Simulation summary

crystal; symmetry; system; expt.; functional; remark; result
Bi5SbS4Te5; No. 8; -; -; HSE06+D3(BJ); -; "theoretical minimum vertical band gap 1.218 eV; directionally averaged hole effective mass (harmonic mean) 0.164 m_0"
indium gallium aluminum phosphide (In2Ga3AlP6); No. 6; Pb_Ga defect (site 2 of 3), 1 in 6; -; HSE06; doubtful; "theoretical maximum bandgap in the neighbourhood of the Fermi energy 0.642 eV; M_tot per cell 0.000 μB; largest local magnetic moment (spin contribution) 0.000 μB"
stannite-type Cu2ZnGeSe4; -; Ta_Cu defect, 1 in 8; -; r2SCAN-L; doubtful: it includes the strain energy of another functional's geometry; substitution energy 1.55 eV
LaCo2Zn5; -; (010) film, about 7 Å thick (on the ordered crystal's own axes), with Cd for the outermost Zn; -; HSE06; -; theoretical bandgap energy 0.00 eV
Hf2TiCrN4; I-4m2; (100) surface, 6.6 Å film; -; r2SCAN+rVV10; -; electron work function 2.73 eV
BaCuSn intermetallic; No. 12; (110) facet, 8.3 Å film; -; PBEsol; -; "mean nearest-neighbour distance 2.735 Å; geometric slab thickness excluding atomic radii 7.114 Å; minimum nearest-neighbour distance 2.468 Å"
FeGa5 intermetallic; No. 140; In_Ga defect (2-fold site), 1 in 20; -; WC; doubtful; "degree of spin polarisation around EF -18.13 %; M_tot per cell 2.309 μB; largest local magnetic moment (spin contribution) 0.741 μB"
(100) Ag2GaBS4 surface; No. 82; 8.2 Å film; -; HISS; -; VBM depth below vacuum 6.78 eV
AcFBrI; No. 160; free-standing 2D crystal, 1 layer; -; r2SCAN+D3(BJ); -; "mean nearest-neighbour distance 2.928 Å; vertical height h between the lowest and highest atoms 4.262 Å; a 4.402 Å"
monoclinic WO3; No. 14; -; formation enthalpy = -840 kJ/mol (yellow, 298 K); vdW-DF2; doubtful: it includes the strain energy of another functional's geometry; heat of formation -2.47 eV/atom
(0001) C40 TaGe2 surface; No. 181; 9.0 Å film; -; PBEsol; -; electron work function 4.39 eV
hafnium zirconium germanide (HfZrGe2); No. 26; (010) facet, 5.3 Å film; -; PBEsol; -; density of states within about 0.2 eV of the Fermi energy 1.184 states/eV per atom
Ni3Cu4 intermetallic; No. 139; H_i× defect, 35-atom cell; -; r2SCAN+rVV10; -; "density of states within about 0.4 eV of the Fermi energy 0.754 states/eV per atom; degree of spin polarisation around EF -36.98 %; M_tot per cell 5.911 μB; largest local magnetic moment (spin contribution) 0.678 μB"
TiSnS3Se; -; Sn_Ti× defect (next to 4 S and 2 Se) in a sheet, 36-atom cell; -; r2SCAN+rVV10; doubtful; VBM depth below vacuum 6.32 eV
rubidium calcium chloride (RbCaCl3); No. 127; (101) facet, 6.5 Å film; -; HSE06; -; "mean nearest-neighbour distance 2.804 Å; geometric slab thickness excluding atomic radii 6.027 Å; minimum nearest-neighbour distance 2.628 Å"
MgHfZrAg; P4mm; -; -; MACE-MPA-0 (machine-learned potential); -; volume per atom 21.2 Å3/atom
Ba2Mg6Sn3 intermetallic; No. 189; (10-10) facet, 7.6 Å film; -; PBEsol; -; density of states within about 0.2 eV of the Fermi energy 0.372 states/eV per atom
MoAl4 intermetallic; No. 87; (100) facet, 16.4 Å film; -; HISS; -; electron work function 4.67 eV
Zr2N2Te; No. 164; -; -; LDA; -; density of states within about 0.4 eV of the Fermi energy 0.136 states/eV per atom
Ta4Nb4Mo; I4/mmm; (110) surface, 13.8 Å film; -; HSE06; -; electron work function 4.80 eV
Ca2Au4AgGa3 intermetallic; No. 115; -; -; HSE06; -; density of states within about 0.4 eV of the Fermi energy 0.336 states/eV per atom
HfRh6Ge3P; No. 187; -; -; HISS; -; density of states within about 0.4 eV of the Fermi energy 0.299 states/eV per atom
MnFe2Ni3 intermetallic; No. 12; (100) facet, 14.9 Å film; -; r²SCAN; -; "mean nearest-neighbour distance 2.428 Å; geometric slab thickness excluding atomic radii 13.79 Å; minimum nearest-neighbour distance 2.296 Å"
Ge11C; No. 5; -; -; PBEsol; without LO-TO splitting; highest Γ-point phonon frequency 565 cm^-1
TaNbP2; C2; Ti substituting for Ta (site 2 of 2), 16.7% Ti; -; HSE06; -; theoretical occupied-unoccupied gap 0.000 eV
Co3AgCu3 intermetallic; No. 107; -; -; r²SCAN; -; "a 2.601 Å; c lattice constant 25.02 Å"
NbRuAl2 intermetallic; No. 123; -; -; PBEsol; -; heat of formation -0.48 eV/atom
Mg2Zn6S7Se; No. 156; Cl_S defect (site 4 of 7), 1 in 21; -; HSE06; -; "theoretical maximum bandgap in the neighbourhood of the Fermi energy 2.448 eV; theoretical occupied-unoccupied gap 0.000 eV"
zirconium platinum silicide (Zr2PtSi2); No. 71; (100) facet, 3.8 Å film; -; r2SCAN+SOC; doubtful; density of states within about 0.2 eV of the Fermi energy 0.866 states/eV per atom
LaIrGe2Si; No. 107; Ir_La× defect, 25-atom cell; -; PBEsol; -; density of states within about 0.4 eV of the Fermi energy 0.329 states/eV per atom
Ba3Mg2Zn intermetallic; No. 123; Ba_Mg× defect, 24-atom cell; -; PBEsol; -; density of states within about 0.4 eV of the Fermi energy 0.953 states/eV per atom
palladium silver sulfide (PdAgS4); No. 13; (010) facet, 11.6 Å film; -; PBEsol; -; density of states within about 0.2 eV of the Fermi energy 0.564 states/eV per atom